Calculated properties

r2SCAN ΔSCF on r2SCAN+rVV10 geometries run on bare Mo(110) surface, surface Mo atom (bonded to 10 Mo, and to N and Ta of the adsorbate; 0.2 Å above the adsorbate-free surface's top heavy atom) beside reacted Ta(NMe2)5 (split into C8H24N4Ta (on Mo) and C2H6N (on Mo)), adsorbate coverage of 0.89 per nm² (remark: its lab check passed, but had no case like this; other products may be lower) finished: Mo 3d5/2 binding energy (referenced to the Fermi level, calibrated to one measured line) = 227.86 eV, Mo 3d5/2 relative binding energy (substrate line set to zero) = -0.03 eV, Mo 3d5/2 initial-state shift vs. the substrate line = 0.07 eV, ΔBE_final(Mo 3d5/2) vs. substrate peak = -0.10 eV